r2SCAN gives KBaCu (space group P-3m1, No. 164) a volume per atom of 48 A^3/atom.
an optimally tuned hybrid with spin-orbit coupling predicts that Ta2O5 (space group C2, No. 5) has a theoretical band gap of 4.2 eV. In experiments on Ta2O5 (phase not stated), the band gap is 3.9 eV.
r2SCAN+DMFT at 600 K predicts that Ba2Ta5O9 (space group P4/mmm, No. 123) has a magnetic-ion character at the poorer band edge in DMFT, set to 0 if gapless or if a wide band determines the gap of 0.00 %.
r2SCAN+U gives Ba3CrO5 (space group I4/mcm, No. 140) a magnetic moment of 0.0 μB/atom.